cubic V2Zr (Fd-3m), on the lattice of ZrFe2
functional: PW91
DOS near E_F (about ±0.2 eV): 1.327 states/eV per atom

orthorhombic GaIn2P3 (Imm2), -0.75% uniaxial strain along [100]
functional: LDA
computed band gap: 0.82 eV

Ta2NbC3 (C2/m), +2.4% uniaxial strain along [001]
functional: PET-OMat-S (machine-learned potential)
atomic volume: 11.4 Å³ per atom

rhombohedral FeI6Ti (R3)
functional: rVV10
remark: doubtful
c: 19.67 angstrom